Q: What does DD-PBE0 on HSE06 geometries give for the F_i-Ge_Si associate in low quartz (silicon(IV) oxide) (charge 0, spin 1/2, about C1 symmetry, nucleus: O with 2 Si at 1.61 Å, 2.75 Å from the atom with the most spin) (remark: HSE06, which gave the structure, may spread the hole too far)?
A: The ¹⁷O isotropic hyperfine coupling constant is -6.46 MHz, the oxygen-17 anisotropic hyperfine constant b, defined by A∥ = a + 2b is -2.44 MHz, the e²qQ/h for ¹⁷O is -5.68 MHz and the spin density integrated over the atom's Voronoi cell is 0.011 electrons.